Simulation summary

We ran DD-PBE0 on HSE06 geometries on Vac_Zr in m-ZrO2 (charge -1, spin 1/2, about C1 symmetry, nucleus: Zr with 7 O at 2.04 to 2.39 Å, 3.34 Å from the atom with the most spin) (remark: the state is in doubt; the isotropic part lacks core polarization) and found that its Zr-91 spin-dipolar hyperfine constant A_dip (A∥ = A_iso + 2A_dip) is -0.20 MHz.

We ran r2SCAN on HSE06 geometries on the (Al_Hf–Vac_O) defect complex in ZrHfO4 (space group Pc, monoclinic) (polar orthorhombic phase, Hf and Zr in alternate (001) planes, charge 0, spin 1/2, on the O site with 2 Hf and 2 Zr at a mean 2.19 Å, about C1 symmetry, nucleus: Zr with 6 O at 2.03 to 2.26 Å, 3.52 Å from the atom with the most spin) (remark: hardly checked against measurements for such a metal; the orbital term is left out, and may be large; the isotropic part lacks core polarization; in a test radical the isotropic part was over 25% off the all-electron value) and found that its Zr-91 spin-dipolar hyperfine constant A_dip (A∥ = A_iso + 2A_dip) is -12.5 MHz.